[AM05] Ba2Ag4Ga3Al (C222), V_{Ag}^{0} (site 1 of 3), 30 atoms per supercell, pure elements as reference (remark: doubtful: it includes the strain energy of another functional's geometry): formation energy E_f = 1.00 eV
[DFT-LDA] ordered Ga0.5Al0.5P (P2/m), P_{Ga}^{0}, 48 atoms per supercell, pure elements as reference (remark: doubtful: it includes the strain energy of another functional's geometry): formation energy E_f = 1.87 eV
[DFT (PBEsol)] ScV3B8 (P6/mmm), neutral antisite vanadium on the Sc sublattice, 48 atoms per supercell, pure elements as reference: formation energy E_f = 0.96 eV
[DFT (PBEsol)] Y8P3S4 (C2/m), neutral P vacancy (site 1 of 2), 30-atom cell, from the pure elements: formation energy E_f = 3.77 eV
[r2SCAN meta-GGA] Nb7Mo (P4/mmm), V_{Nb}^{0} (site 2 of 4), supercell size: 32 atoms, chemical potential limit: Nb-rich: formation energy E_f = 3.03 eV
[MACE-MPA-0 (machine-learned potential)] CrIr2Rh (P4/mmm), Ir_{Cr}^{0}, 32 atoms per supercell, pure elements as reference: formation energy E_f = 0.96 eV
[r2SCAN meta-GGA] BaNpP2O8 (C2/c), V_{O}^{0} (site 4 of 4), 48 atoms per supercell, pure elements as reference (remark: doubtful: it includes the strain energy of another functional's geometry): formation energy E_f = 4.96 eV
[OFR2] Mg5Zn (R32), Mg_{Zn}^{0}, supercell size: 48 atoms, chemical potential limit: Zn-rich (remark: doubtful: it includes the strain energy of another functional's geometry): formation energy E_f = -0.09 eV